## ZnInMoO4 [Imma, #74]
r2SCAN+U results
shear modulus: 58 GPa
Young's modulus: 155 GPa

## YNiZn4 [P-6m2, #187]
DFT-r2SCAN results
shear modulus: 43 GPa
Young's modulus: 114 GPa

## ReSi2O6 [P-31m, #162]
DFT-r2SCAN results
shear modulus: 181 GPa
Young's modulus: 452 GPa

## Sr2Co2O5 [Pnma]
r2SCAN+U results
shear modulus: 54 GPa
Young's modulus: 140 GPa